{"formula": "A-type La2O3", "case": "complex formed by an yttrium atom occupying a lanthanum lattice site and an yttrium atom occupying a lanthanum lattice site, spin-1/2 center with charge +1, near-Cs symmetry", "xc": "DD-PBE0 on HSE06 geometries", "total spin population on the La atoms [electrons]": 0.00, "total spin population on the O atoms [electrons]": 1.02, "total spin population on the Y atoms [electrons]": -0.02}